Computed values

Crystal  Symmetry  Method  Shear modulus [GPa]  Tensile modulus [GPa]
Re2RuOs  P-6m2, No. 187  DFT (r2SCAN)  229  574